low-density a-InGaZnO4 model with ρ = 5.24 g·cm⁻³, O atom (neighbours Zn at 1.84 Å (which has 3 O), Ga at 1.86 Å (4 O), Zn at 1.90 Å (4 O); 3.05 Å from the defect) at an O vacancy (charge +2; the missing O was bonded to 2 Ga and 1 Zn; nearest metals Zn at 2.8 Å, Ga at 3.0 Å, Ga at 3.1 Å, Ga at 3.1 Å and Zn at 3.1 Å) by LAK ΔSCF on r2SCAN geometries (remark: not checked against measurements; a learned potential made the glass; includes a lasting rearrangement of the glass; without the cell's charged background, about 0.2 eV higher per unit of positive charge) => core-level O 1s binding-energy shift (relative to its element's mean in the defect-free film) 0.70 eV
non-crystalline SiO2 with 4.1 surface OH groups per square nanometer, reaction O-H* + AlCl3 → O-AlCl2* + HCl at a full inhibitor layer of (dimethylamino)trimethylsilane (bound by SiMe3(NMe2) + H* → SiC3H9* + C2H7N; 2.8 per nm²), 1.45 nm² cell by HSE06-D3(BJ)//r2SCAN+rVV10 (remark: not checked against measurements; one patch of a glass that a learned potential made; the slab has a lower form) => transition-state energy (relative to the separated reactants) 0.48 eV, activation barrier (from the adsorbed state) 1.44 eV, shift of the transition-state energy by the inhibitor (inhibited less uninhibited surface, each at its best site) 1.62 eV, reaction energy (from the separated reactants to the separated products) -0.50 eV